DFT results

crystal  case  theory  remark  enthalpy relative to the separated reactants at 298 K [kJ mol⁻¹]
the product complex of the gas-phase abstraction Ga(C2H5)3 + O → Ga(CH3CH)(C2H5)2 + OH  triplet  PW6B95-D3(BJ)//ωB97X-D3(BJ)  not checked against measurements  -221.0
the reactant complex of the gas-phase ligand exchange HfF4 + In(CH3)3 → Hf(CH3)F3 + In(CH3)2F  singlet  PBE0-D3(BJ)//ωB97X-D3(BJ)  not checked against measurements  -30.8